First-principles data

| Formula | Space group | Method | Remark | Compression modulus [GPa] |
|---|---|---|---|---|
| MoCd4 | Im-3m | DFT-PBEsol | - | 53 |
| Ta2PdRh3Al2 | I4mm | DFT-PBEsol | - | 229 |
| Ba9TeSe2 | C2/m | DFT-PBEsol | - | 13 |
| Cr6MnCoSn4 | I4mm | PET-OMat-S (machine-learned potential) | - | 47 |
| Rb2ZnI3Cl | Immm | SevenNet-l3i5 (machine-learned potential) | - | 12 |
| YNiZn4 | R3m | SevenNet-l3i5 (machine-learned potential) | doubtful: the cell is unstable against strain in DFT | 85 |
| CuAg | P6/mmm | PET-OMat-S (machine-learned potential) | - | 88 |
| Ti3Pt2Al | P4/mmm | DFT-PBEsol | - | 173 |
| WTiC2 | P31m | hybrid DFT (HSE06) | - | 262 |
| ZrAu | P4/nmm | PET-OMAD-S (machine-learned potential) | - | 131 |
| YCuGa5 | P4/mmm | DFT-PBEsol | - | 81 |
| CsLiMgTe2 | I-4m2 | PET-MAD-S 1.6+D3(BJ) (machine-learned potential) | - | 21 |